Calculated properties

| Crystal | Space group | Case | Functional | γ_surf [J/m²] |
|---|---|---|---|---|
| Ni2PdSb4 | C2/m | (001) surface, 10.6 Å film | PET-OMat-S (machine-learned potential) | 0.4 |
| (100)-oriented SrAg2As2 surface | P4/nmm | slab thickness = 8.8 Å | revPBE+D3(BJ) | 1.3 |
| (11-20)-oriented LuCuNI surface | P3m1 | slab thickness = 7.4 Å | PBE+D3(BJ) | 1.0 |
| (100)-oriented Ta2W surface | Fmmm | slab thickness = 8.1 Å | PET-OMat-S (machine-learned potential) | 3.0 |
| (001)-oriented ZnSn2O5 surface | Cmcm | slab thickness = 15.6 Å | rigid-ion Morse (force field) | 2.0 |
| (100)-oriented TiWTe8 surface | P422 | slab thickness = 12.9 Å | PET-MAD-S 1.6 (machine-learned potential) | 0.0 |
| (110)-oriented CoPtAl2 surface | P4/mmm | slab thickness = 6.4 Å | SevenNet-0 (machine-learned potential) | 1.5 |
| TaSi2C2Sn | P3m1 | (11-20) surface, 9.3 Å film | r²SCAN | 1.6 |